Computed values

r2SCAN meta-GGA predicts that Zn on Be's site in wurtzite BeO (P63mc) (charge -2) has an on-site IFC of Zn (softest axis) of 10.5 eV/Å², an on-site force constant of Zn along the intermediate principal axis of 11.6 eV/Å² and an on-site spring constant k_max of zinc in the direction of greatest stiffness of 19.6 eV/Å².
DFT (PBEsol) predicts that an interstitial zinc atom in diamond (C) (charge +2) (remark: from a small supercell, whose images affect the defect strongly) has an onsite force constant Φii of the zinc atom along any direction of 42.6 eV/Å².